Computed values

- ZnLaPt2Al2 (P-3m1), cell parameters taken from MgLaPt2Al2: GGA-PBEsol (remark: without LO-TO splitting) highest optical phonon frequency at Γ 286 1/cm